## Ge3Si5 [R3m, No. 160], V_Ge× (site 1 of 3), 32-atom cell, Ge-rich
PBEsol results
remark: doubtful
defect formation energy: 2.48 eV

## PbBi2Te4 [R3m], sheet, 2 layers
LDA results
remark: doubtful
workfunction: 5.75 eV

## hafnium cobalt nickel silicide HfCoNiSi2 [C2/m, No. 12], (010) surface plane, 3.7 Å film
MACE-MPA-0 (machine-learned potential) results
specific surface energy: 2.18 J/m²

## WMoS2Se2 [P-6m2], neutral S vacancy, 24-atom cell, from the pure elements
PBE+D3(BJ) results
defect formation energy: 3.74 eV

## In3As2Sb [I-4m2, No. 119], (100) surface plane, 6.6 Å film
PBEsol results
ionisation energy: 4.70 eV

## spinel CuTiCrS4 [Imma, No. 74]
LDA results
density of states within about 0.4 eV of the Fermi energy: 0.367 states/eV per atom
spin polarization near EF: 21.81 %
largest local spin magnetic moment μ_spin: 2.419 Bohr magnetons

## L12 Mg3Sn, Mg_Sn×, 32-atom cell, Sn-rich
r2SCAN results
remark: doubtful
defect formation energy: 0.88 eV

## rock salt sodium fluoride, (001) surface plane, 9.3 Å film
HSE06@PBE results
computed electronic band gap: 7.73 eV
lab value: bulk NaF (NaCl structure, Fm-3m): band gap = 11.6 eV

## ilmenite cadmium metastannate [R-3, No. 148]
PBEsol results
E_f: -1.50 eV/atom

## zinc cadmium sulfide ZnCdS2 [P-4m2, No. 115]
Stillinger-Weber (force field) results
cell volume per atom: 22.2 Å3/atom

## barium lead zirconium oxide BaPbZr2O6 [Pmm2, No. 25], F_O (4-fold site), 16.7% F
MS2 results
computed largest eigenvalue gap in the neighborhood of the Fermi level: 2.360 eV
computed energy gap between occupied and unoccupied states: 0.000 eV

## 3C-SiC [F-43m], (110) surface, 7.8 Å film, hydrogen-capped
PBEsol results
ionisation energy: 5.09 eV

## Cd3ZnTe3Se [R3m, No. 160]
Stillinger-Weber (force field) results
Hill-averaged shear modulus GH: 22.14 GPa
Hill-averaged Young's modulus: 57.55 GPa
largest normal-mode wavenumber at the simulation cell's Brillouin-zone center: 278.6 cm-1
excess enthalpy over a mechanical mixture of P-43m Cd3ZnSe4 and P-43m Cd3ZnTe4: 10.15 meV per atom
νH: 0.299
longitudinal sound velocity vl (polycrystalline): 3.649 km s⁻¹

## γ-silver(I) iodide
PBEsol results
computed electronic band gap: 1.20 eV
lab value: band gap = 2.8 eV (zincblende)

## BiSbS3 [R3m], sheet, 1 layer
PBE0@PBE results
remark: doubtful
E_vac − E_CBM: 4.69 eV

## Hf2CN [P-1, No. 2], Cl_C, 1 in 8
r2SCAN results
remark: doubtful
substitutional energy: 2.86 eV

## hafnium nickel silicide HfNi2Si2 [I4/mmm, No. 139]
PET-OMat-S (machine-learned potential) results
cell volume per atom: 13.5 Å3/atom

## SnSiO4 [C2, No. 5]
mBJ results
remark: doubtful
directionally averaged hole effective mass (harmonic mean): 3.033 m_0

## arsenic(III) telluride, S_As (3-fold site) in a sheet, 12.5% S
HSE06 results
remark: doubtful: a missing or small moment may come from starting with too little spin, or none
workfunction: 5.15 eV

## hafnium tantalum telluride HfTaTe4 [P2/m, No. 10], 2D form, 1 layer
LDA results
density of states within about 0.2 eV of the Fermi energy: 0.553 states/eV per atom

## TiIrO4 [Cmmm], neutral Ir vacancy, 24-atom cell
PBE results
density of states within about 0.4 eV of the Fermi energy: 0.528 states/eV per atom

## SnBiSbTe4 [R3m]
r2SCAN+rVV10 results
E_f: -0.22 eV/atom

## platinum germanide Pt2Ge3 [Pnma, No. 62]
PET-OMat-S (machine-learned potential) results
cell volume per atom: 18.2 Å3/atom

## intermetallic WMo [Pmmm, No. 47], (001) surface plane, 15.6 Å film
PBE results
remark: doubtful: it includes the strain energy of another functional's geometry
specific surface energy: 3.04 J/m²